(10-1) monoclinic intermetallic Y<sub>3</sub>FeNi surface (space group No. 12), spin polarisation off by DFT (LDA) => surface energy 1.0 J m⁻²
LaSbS (space group P4/nmm), (111) surface by r2SCAN+rVV10 => surface energy 0.8 J m⁻²